Calculated properties

Y₄GeBiTe₂ (space group P2/m) by r²SCAN+SOC -> volume 29.1 Å³/atom
Zr₂PtGe (space group P2₁/m) by DFT-LDA -> density of states within about 0.2 eV of the Fermi level 0.788 states/eV per atom